Computed values

- the gas-phase reaction MoCl5 + SiH3NHSiH3 → Mo(N(SiH3)2)Cl4 + HCl, second reactant: a molecular model of an imide bridge; surface modeled: silicon nitride: r2SCAN-D4//ωB97X-D3(BJ) (remark: not checked against measurements) enthalpy of reaction at 298 K -12.0 kJ/mol